First-principles data

WSi$_2$ (I4/mmm, no. 139), C11b structure, in shear on (110) along [1-11], other stresses relaxed; DFT (r2SCAN); strain energy (at 1.4% shear strain) 1.7 meV/atom; strain energy (at 3.5% shear strain) 10.5 meV/atom; strain energy (at 7% shear strain) 41.3 meV/atom; strain energy (at 10.5% shear strain) 90.7 meV/atom; strain energy (at 14% shear strain) 155.6 meV/atom; strain energy (at 17.5% shear strain) 232.1 meV/atom